{"formula": "HfFe2Sn", "sg": "Fm-3m", "xc": "PBEsol", "V/N [Å³ per atom]": 14.4}
{"formula": "Ag2SiSe3", "sg": "P2_1/c", "case": "-2.4% axial strain in the [010] direction", "xc": "PET-OMat-S (machine-learned potential)", "V/N [Å³ per atom]": 25.0}